Computed values

compound; space group; theory; computed band gap [eV]
Hf3Nb3Ru4Ir2; P4/mmm; HSEsol; 0.00